DFT results

When ordered Sc0.75In0.25N in I4/mmm is calculated with r2SCAN, the energy relative to the C2/m order with 46% unlike pairs is 7.109 meV/atom.